## Hf(cyclo[CCHCHCHCH])CpCl2 adsorbed on Hf/N-terminated HfN(100)
rev-vdW-DF2 results
maximum Hf-Cl bond length within the adsorbate: 2.77 Å